Computed values

When a (010)-oriented surface of Ga2PAs (P2_1/m) (13.7 Å thick) is calculated with r2SCAN+SOC, the computed Eg (direct) is 1.051 eV. Measurements on GaP0.5As0.5 (alloy, F-43m) find a smallest direct gap of 2.04 eV (polycrystal, 1e+17 carriers per cm³, 300 K, electroreflectance).
When La4Po3Te (Pm-3m) is calculated with DFT-PBEsol, the K0 is 57 GPa.
When a sheet of In8TeS2Se5 (Pm) (1 layer) is calculated with r2SCAN+D3(BJ), the energy of cleavage is 0.26 J m⁻².
We ran DFT (r2SCAN) on an indium dopant on a molybdenum site in scheelite-type BaMoO4 (1 of 4 replaced) and found that its total magnetization of the cell is 3 μB and its highest spin magnetic moment among all atomic sites is 0.842 μB.
When the (100) surface of Pd3S (Cmcm) (7.3 Å film) is calculated with r2SCAN+SOC (remark: doubtful: it includes the strain energy of another functional's geometry), the surface energy σ is 1.36 J m⁻².
When MgOsO4 (Cmmm) is calculated with DFT (r2SCAN), the length of lattice vector a is 6.385 angstrom, the unit-cell edge length b is 6.496 angstrom, the c lattice constant is 3.132 angstrom, the ρ is 7.120 g/cm³, the mean nearest-neighbour distance is 1.896 angstrom and the smallest interatomic separation is 1.792 angstrom.
When a (311)-oriented surface of CaTl3 (Pm-3m) (8.6 Å thick) is calculated with vdW-DF-C09 (remark: doubtful: it includes the strain energy of another functional's geometry), the surface energy σ is 0.72 J m⁻².
When a (0001)-oriented film of FeCo4 (≈8-Å-thick layer, film plane {111} in the underlying cubic frame, outermost Co exchanged for Ni) is calculated with DFT-PBEsol, the density of states N(E) averaged over approximately EF ± 0.2 eV is 1.165 states/eV per atom, the spin polarization P close to the Fermi level is -64.94 % and the highest spin magnetic moment among all atomic sites is 2.495 μB.
We ran PET-MAD-S 1.6+D3(BJ) (machine-learned potential) on Zn2Si2PSb2As (C2) and found that its K0 is 66 GPa.
We ran hybrid DFT (HSE06) on LaY3In2 (Pmc2_1) and found that its density of states N(E) averaged over approximately EF ± 0.4 eV is 0.814 states/eV per atom.
When YV6Sn6 (P6/mmm) is calculated with r2SCAN+SOC, the density of states N(E) averaged over approximately EF ± 0.4 eV is 0.557 states/eV per atom.
We ran r2SCAN+D3(BJ) on La2SeF2Cl2 (R-3m) and found that its volume is 22.6 Å3/atom.